Calculated properties

| compound | symmetry | method | remark | elastic Debye temperature [K] |
|---|---|---|---|---|
| BaSO3 | P21/m | r2SCAN meta-GGA | - | 334.9 |
| In5P3As2 | Imm2 | GFN1-xTB (tight binding) | - | 224.8 |
| Ba2NiCd | R3m | DFT (PBEsol) | - | 91.17 |
| CaCdC4N4S4 | C2 | DFT (PBEsol) | - | 192.2 |
| Ge2SnS2Se | P3m1 | r2SCAN meta-GGA | doubtful: it relaxed to a cell whose proportions differ from the given one's by over 8% | 213.7 |
| MgSc2Au | P4/mmm | DFT (PBEsol) | - | 290.5 |
| trigonal Na3H2F | P-3m1, trigonal | DFT (PBEsol) | - | 488.0 |
| tetragonal ordered LaIn0.5Ga0.5 | P4/mmm, tetragonal | DFT (PBEsol) | - | 203.6 |
| Y2Cu2Sn2Se5S | P1 | r2SCAN meta-GGA | - | 215.2 |
| CdAgZn | P-6m2 | DFT (PBEsol) | - | 231.2 |
| tetragonal CdK3H5 | I4/mcm, tetragonal | DFT (PBEsol) | - | 281.1 |
| Ga2AlPSb2 | Imm2 | PET-OMAD-S (machine-learned potential) | - | 286.2 |
| CsCuS | Cmcm | DFT (PBEsol) | - | 140.3 |
| tetragonal SnPb2CaTe4 | P4/mmm, tetragonal | HSE06 hybrid DFT | - | 201.9 |
| tetragonal Al2CuKSe4 | I-4, tetragonal | DFT (PBEsol) | - | 145.2 |
| GaIn2AlN4 | I-4 | r2SCAN meta-GGA | - | 524.3 |
| hexagonal BeKSb | P-6m2, hexagonal | vdW-DF2 | - | 274.9 |
| hexagonal Ag2Ti | P6/mmm, hexagonal | PET-OMat-S (machine-learned potential) | - | 264.9 |
| orthorhombic Ni2Pt3RuW2 | Fmmm, orthorhombic | PET-OMat-S (machine-learned potential) | - | 334.4 |
| rhombohedral TaBiSr2O6 | R-3, rhombohedral | DFT (PBEsol) | - | 313.8 |
| rhombohedral AlVO2 | R-3m, rhombohedral | DFT (PBEsol) | - | 695.4 |
| rhombohedral ZnAuPdLa | R3m, rhombohedral | HSE06 hybrid DFT | - | 210.3 |
| monoclinic HgBa2AsSb | P21/m, monoclinic | HSE06 hybrid DFT | - | 150.2 |
| tetragonal TaZnN2 | P4/mmm, tetragonal | DFT (PBEsol) | - | 521.9 |
| orthorhombic IrMnSrAs2 | F222, orthorhombic | SevenNet-0 (machine-learned potential) | - | 187.8 |
| orthorhombic Zn3Al3V2 | C222, orthorhombic | MACE-MPA-0 (machine-learned potential) | - | 411.8 |
| tetragonal AgPN2 | I-42d, tetragonal | DFT-LDA | - | 554.1 |
| orthorhombic ordered Sc0.2Ga0.2Al0.6N | Imm2, orthorhombic | DFT (PBEsol) | - | 677.0 |
| orthorhombic AuSr2 | Pnnm, orthorhombic | HSE06 hybrid DFT | - | 140.4 |
| trigonal AlGaScN3 | P3m1, trigonal | DFT (PBEsol) | - | 807.2 |
| tetragonal GdTeF | P4/nmm, tetragonal | r2SCAN meta-GGA | - | 261.4 |
| triclinic ordered ScIn0.75Ga0.25O3 | P-1, triclinic | DFT (PBEsol) | - | 483.0 |